We ran r2SCAN+rVV10 on a 4-layer stack of MoSe2 in AbA CaC AcA CaC stacking (sites lettered from the bottom, anions in capitals) (remark: not checked against measurements) and found that its absolute Γ-point VBM position (referenced to the vacuum above) is -5.246 eV, its VBM weight on layer 1 from the bottom is 14 %, its VBM weight on layer 2 from the bottom is 43 %, its VBM weight on layer 3 from the bottom is 35 %, its VBM weight on layer 4 from the bottom is 8 % and its conduction-band minimum (CBM) located 0.56 of the way from Γ to K, measured from the upper-surface vacuum level is -4.129 eV.

When a 4-layer stack of WS2 in AbA CaC AbA BaB stacking (sites lettered from the bottom, anions in capitals) is calculated with optB86b-vdW (remark: not checked against measurements), the energy of the valence band top measured from the vacuum level above is -5.374 eV and the conduction band edge E_c relative to the vacuum level on the upper side is -4.222 eV.

When a 4-layer stack of H-MoTe2 in AbA BcB CaC AbA stacking (stacking written from the bottom layer up, anion sites capitalized) is calculated with optB86b-vdW (remark: not checked against measurements), the energy of the valence band top measured from the vacuum level above is -5.029 eV and the conduction band edge E_c relative to the vacuum level on the upper side is -4.192 eV.

When monolayer WS2 on a polar monolayer of CuGaP2Se6 (2×2 on 1×1 cells, the polar layer strained to fit, the polar layer's dipole towards WS2, which lies on its side with the Cu) is calculated with r2SCAN+rVV10 (remark: not checked against measurements), the valence band maximum relative to the vacuum above (at Γ in the supercell's folded zone) is -5.727 eV, the VBM weight on layer 1 from the bottom is 100 %, the VBM weight on layer 2 from the bottom is 0.00 %, the energy of the conduction band bottom at the supercell zone center relative to the top-side vacuum is -4.421 eV, the layer 1 character of the conduction-band minimum (bottom layer = 1) is 95 % and the layer 2 character of the conduction-band minimum (bottom layer = 1) is 5 %.

We ran r2SCAN+rVV10 on a pair of identically oriented InSe monolayers stacked as AbbA BccB (ε_biaxial = +1%, registry given bottom first, anions in caps) (remark: not checked against measurements) and found that its valence-band maximum (VBM) energy referenced to the upper vacuum level, at a fraction 0.15 of the path from Γ to K is -5.884 eV, its VBM weight on layer 1 from the bottom is 51 %, its VBM weight on layer 2 from the bottom is 49 %, its zone-center conduction-band minimum (CBM) measured from the upper-surface vacuum level is -4.538 eV, its layer 1 character of the conduction-band minimum (bottom layer = 1) is 48 % and its layer 2 character of the conduction-band minimum (bottom layer = 1) is 52 %.

When a 5-layer stack of MoS2 in AbA BcB CaC BcB AbA stacking (sites lettered from the bottom, anions in capitals) is calculated with rev-vdW-DF2 (remark: not checked against measurements), the energy of the valence band top measured from the vacuum level above is -5.438 eV and the conduction band edge E_c relative to the vacuum level on the upper side is -4.500 eV.

We ran rev-vdW-DF2 on monolayer WS2 supported by a polar CuInP2S6 monolayer (2×2 WS2 overlayer on the face opposite Cu of a 1×1 polar layer strained to match it, polarization directed away from the overlayer) (remark: not checked against measurements) and found that its energy of the valence band top measured from the vacuum level above is -5.941 eV and its conduction band edge E_c relative to the vacuum level on the upper side is -5.291 eV.

We ran HSE06 on r2SCAN+rVV10 geometries on an α-In2Se3 homobilayer in the AbBcA BaCcB configuration with both tetrahedrally coordinated sides at the outer surfaces (ε_biaxial = +4%, registry given bottom first, anions in caps) (remark: not checked against measurements) and found that its valence-band maximum (VBM) energy referenced to the upper vacuum level, at a fraction 0.44 of the path from Γ to K is -5.539 eV, its VBM weight on layer 1 from the bottom is 50 %, its VBM weight on layer 2 from the bottom is 50 %, its zone-center conduction-band minimum (CBM) measured from the upper-surface vacuum level is -4.631 eV, its layer 1 character of the conduction-band minimum (bottom layer = 1) is 52 % and its layer 2 character of the conduction-band minimum (bottom layer = 1) is 48 %.

We ran r2SCAN+rVV10 on a Ga2Se3 monolayer (α-In2Se3 prototype) (-2% equibiaxial strain, relaxation seeded with a polar structure, top/bottom metal coordination 6/4) (remark: not checked against measurements) and found that its vacuum-aligned VBM (top-side vacuum, at fractional distance 0.28 from Γ to M) is -6.192 eV and its M-point conduction-band minimum (CBM) measured from the upper-surface vacuum level is -4.815 eV.

We ran DFT (LDA) on a bilayer of MoSSe (S-Mo-Se from the bottom) in AbA BcB stacking (stacking written from the bottom layer up, anion sites capitalized) (remark: not checked against measurements) and found that its energy of the valence band top measured from the vacuum level above is -4.761 eV and its conduction band edge E_c relative to the vacuum level on the upper side is -3.845 eV.

When a 5-layer stack of WSe2 in AbA BcB CbC AcA CbC stacking (stacking written from the bottom layer up, anion sites capitalized) is calculated with rev-vdW-DF2 (remark: not checked against measurements), the energy of the valence band top measured from the vacuum level above is -5.104 eV and the conduction band edge E_c relative to the vacuum level on the upper side is -4.052 eV.

We ran DFT (LDA) on a 4-layer stack of BN in Ab Ca Ab Ba stacking (stacking written from the bottom layer up, anion sites capitalized) (remark: not checked against measurements) and found that its energy of the valence band top measured from the vacuum level above is -6.035 eV and its conduction band edge E_c relative to the vacuum level on the upper side is -1.942 eV.